Computed values

HfO2 [#29], (1 0 0) surface plane, 13.2 Å film | HSE06@PBE | theoretical E_gap: 5.95 eV; vs experiment: bulk HfO2 (phase not stated): band gap 5.5 eV